Simulation summary

PET-OMat-S (machine-learned potential) run on RhLiSe₂ [P3̄m1] finished: lowest optical phonon at the zone centre (negative if imaginary) = 171.6 cm⁻¹
r2SCAN meta-GGA run on InAl₂GaAs₂PSb [Pm] finished: mean distance from Al to its 4 nearest neighbours = 2.516 Å, mean distance from In to its 4 nearest neighbours = 2.618 Å